Computed values

| compound | symmetry | case | functional | result |
|---|---|---|---|---|
| Pa<sub>2</sub>GeO<sub>6</sub> | Cc, #9 | - | r2SCAN+rVV10 | heat of formation -3.22 eV atom⁻¹ |
| Ta<sub>2</sub>AuB (tantalum gold boride) | Cmcm, #63 | - | r2SCAN | heat of formation -0.44 eV atom⁻¹ |
| Gd<sub>8</sub>Si<sub>4</sub>O<sub>19</sub> | P1, #1 | gap: HSE06, wavelength: 589, thickness: 500 | r2SCAN with independent particles and HSE06's gap, where absorption reaches 1 per μm | absorption onset (α = 1 μm⁻¹) 4.21 eV |
| Nb2O3(CO3)2 | C2/m | - | HSEsol | volume per atom 13.5 Å3/atom |
| Pb<sub>3</sub>TiO<sub>8</sub> (lead titanium oxide) | P2/c, #13 | - | r2SCAN+rVV10 | rigidity modulus 57 GPa; Young modulus 152 GPa |
| Hf<sub>2</sub>Zr<sub>4</sub>SiBr<sub>12</sub> (3-10) | P-1, #2 | - | r2SCAN+rVV10 | surface energy per unit area 0.27 J/m2 |
| tetragonal scheelite bismuth vanadate | - | - | G₀W₀@r2SCAN, before the exciton | computed QP gap E<sub>g</sub> (G₀W₀, no e–h interaction) 3.50 eV |
| MgSnP<sub>2</sub> (magnesium tin phosphide) | P-4m2, #115 | - | r2SCAN+rVV10 | total magnetic moment per atom 0.00 Bohr magnetons per atom |